Simulation summary

Task: estimate the AMSET without the carriers' screening of phonons (r2SCAN's bands fitted to HSE06's, without spin-orbit coupling) result for Hg₂ZnS₃ in Cmc2₁ (temperature: 300, bands: hse06, carriers: electrons, doping: 18).
Answer: S (AMSET, n-type, 10¹⁸ cm⁻³, 300 K) -212 μV K⁻¹, AMSET power factor at room temperature and optimal electron doping 2.2 μW/(cm K²), maximum n-type power factor along the best axis at room temperature (AMSET) 2.2 μW/(cm K²), best-to-worst-axis S²σ ratio at room temperature from AMSET, at the electron concentration that maximizes the best-axis S²σ 1.1 and maximum n-type thermoelectric figure of merit at room temperature for an assumed κL 0.06